Simulation summary

monoclinic Co3 O8 Zn2 (#12) was studied in r2SCAN, where its mass per unit volume equals 5.72 g cm⁻³, its E_hull (compound itself excluded from the hull) equals 83 meV per atom, its cohesive energy per atom equals 4.32 eV per atom and its DOS at the Fermi level equals 0.19 per eV per atom.
The (01-12) surface of In3Te2 (R-3m) was studied in RPBE, where its surface energy per unit area equals 0.1 J/m^2.
The (001) face of tetragonal Al12 Li1 (#139) was studied in r2SCAN, where its electron work function equals 4.1 eV.
The (10-12) face of trigonal La3 S1 Te2 (#164) was studied in RPBE, where its adsorption energy of atomic hydrogen at the GGA-RPBE level equals -0.18 eV, its ΔE_OH* (RPBE) equals -1.43 eV and its energy of adsorption of H minus that of OH using the Hammer–Hansen–Nørskov revised PBE (RPBE) functional equals 1.26 eV.
Within r²SCANh, monoclinic As1 Sb1 Sn1 Zn1 (#9) is found to have an average volume per atom of 28 Å³/atom.
Within r2SCAN, the (201) surface of Sc4Se3S2 (C2/m) is found to have a surface energy per unit area of 0.5 J/m^2.
Within HSE06 with spin-orbit coupling where it matters, at 300 K, triclinic Ag1 In1 S5 Zn3 (#1) is found to have a HSE06 hole DOS mass of 1.36 m_e.
Within HSE06, Ca7CdGe16O40 (P1) is found to have an average volume per atom of 11 Å³/atom.